Computed values

formula & symmetry & case & method & result \\
\hline
AgSnSb & F4̄3m & - & vdW-DF-cx & mean atomic volume 26.4 Å³/atom \\
Ag12CuIn3 & P4/mmm & - & DFT (r2SCAN) & E_f -0.01 eV atom⁻¹ \\
La₂YIn₃S₆ & C2/m & (010) in-plane biaxial strain of +2.25% & hybrid DFT (HSE06) & length of lattice vector a 7.367 Å; lattice parameter b 12.30 Å; unit-cell parameter c 8.011 Å; crystal density 4.343 g/cc; average nearest-neighbour interatomic distance 2.908 Å; minimum first-shell distance around S 2.761 Å \\
Ca4RhAg3 & R-3m & - & DFT-PBEsol & density of states within about 0.2 eV of the Fermi energy 0.483 states/eV per atom; G_VRH 22.07 GPa; Hill Young's modulus E_H 57.61 GPa; C11 80.74 GPa; C12 36.46 GPa; C13 30.69 GPa \\